r²SCAN gives NaHg2GaS4 (I-42m) a direction-averaged hole mass m_h (harmonic mean) of 0.401 m_0.
WC predicts that CsBrCl2 (R-3m) has a direction-averaged hole mass m_h (harmonic mean) of 2.022 m_0.
r2SCAN+D3(BJ) gives SrBaMgPAs (Cmc21) a direction-averaged hole mass m_h (harmonic mean) of 0.520 m_0 and a highest Γ-point phonon frequency of the simulation cell of 296.2 cm^-1.
PBEsol predicts that AgAlSiO4 (I-4) (remark: doubtful) has a direction-averaged hole mass m_h (harmonic mean) of 4.223 m_0.
LDA gives CsZnAs (P63/mmc) a direction-averaged hole mass m_h (harmonic mean) of 0.087 m_0, an isotropic shear modulus μ (Hill approximation) of 24.57 GPa, a Hill Young's modulus E_H of 60.66 GPa, a C11 of 94.74 GPa and a C12 of 30.60 GPa.
optB88-vdW gives YAgSe2 (P-421m) a direction-averaged hole mass m_h (harmonic mean) of 0.557 m_0.
PBEsol gives Sn2HfGeP4 (Cm) a direction-averaged hole mass m_h (harmonic mean) of 0.600 m_0.
PBEsol predicts that La2WN4 (Fddd) has a direction-averaged hole mass m_h (harmonic mean) of 1.284 m_0, an isotropic shear modulus μ (Hill approximation) of 35.93 GPa, a Hill Young's modulus E_H of 98.09 GPa, a Poisson's ratio (Voigt–Reuss–Hill average) of 0.365 and a longitudinal sound speed in the polycrystalline material of 4.784 km s⁻¹.
r²SCAN gives Sr2AgAs (Fm-3m) (remark: doubtful: the gap is so narrow that the bands may be inverted) a direction-averaged hole mass m_h (harmonic mean) of 0.114 m_0.
TASK gives InGa2P2Sb (Imm2) a direction-averaged hole mass m_h (harmonic mean) of 0.178 m_0.
SG4 predicts that Na3SeO4H (P-43m) (remark: doubtful) has a direction-averaged hole mass m_h (harmonic mean) of 1.732 m_0.
HSE06 predicts that Na3WO3F3 (R3) (remark: doubtful) has a direction-averaged hole mass m_h (harmonic mean) of 8.999 m_0.
WC predicts that NaBeAs (P4/nmm) has a direction-averaged hole mass m_h (harmonic mean) of 0.270 m_0.
r2SCAN+SOC gives Ag2In2S3Se (C2) a direction-averaged hole mass m_h (harmonic mean) of 0.308 m_0.
LDA gives CaMg2Se2S (Imm2) a direction-averaged hole mass m_h (harmonic mean) of 0.412 m_0.
BLYP predicts that BeHgCdSe3 (Imm2) (remark: doubtful: the gap is so narrow that the bands may be inverted) has a direction-averaged hole mass m_h (harmonic mean) of 0.092 m_0.